Computed values

Q: What does r²SCAN give for NaCo(CO3)2 (R-3c)?
A: The frequency of the highest optical mode at q = 0 neglecting LO–TO splitting is 1437 1/cm, the frequency of the most intense IR-active mode is 1377 1/cm, the IR intensity ratio I_max/ΣI is 86 %, the integrated intensity of the strongest infrared band is 8115 km/mol per formula unit and the volume-normalized sum of all IR mode intensities is 97.46 km/mol per Å³.

Task: estimate the r²SCAN result for AuMg2Na (Fm-3m).
Answer: lowest plasma energy Ep over electric-field directions 6.92 eV, planar-surface αs 24 %, Q_LSP (−ε′/ε″) at 633 nm 2.62, spectral reflectance at 633 nm 81 %, visible light transmittance of a film 10 nm thick 62 % and reflectance difference between polarizations at 633 nm 0 points

Task: estimate the r2SCAN+rVV10 result for 1T-RhTe2.
Answer: ρ 8.26 g cm⁻³, decomposition energy ΔEd (compound minus competing phases) 37 meV per atom, atomisation energy per atom 4.05 eV/atom and DOS at EF 0.53 per eV per atom
Experimentally, it has a density of 8.26 g/cm³ (X-ray density).

Task: estimate the DD-r2SCANH with spin-orbit coupling result for TeCl4 (P41212).
Answer: computed band gap 3.26 eV

Task: estimate the HSE06 result for ordered Cs0.5Rb0.5HBr2 (C2/m).
Answer: computed band gap 5.55 eV

Q: What does r²SCAN give for Cu4TlSe3 (P4/mmm)?
A: The total magnetic moment per atom is 0.00 Bohr magnetons per atom.

Task: estimate the HSE06 result for scheelite-type Mo2YNaO8 (I-4).
Answer: total magnetic moment per atom 0.00 Bohr magnetons per atom

Q: What does r²SCAN give for Au2Pd2Mg3H2 (I4/mmm)?
A: The mean atomic volume is 13.4 Å³ per atom.